First-principles data

When interstitial H in corundum (Al2O3) (charge -1, S6 symmetry) is calculated with r2SCAN, the ⟨d(H–Al)⟩ over 2 Al neighbors of the defect H is 1.652 Å and the net integrated spin magnetization is 0 μB.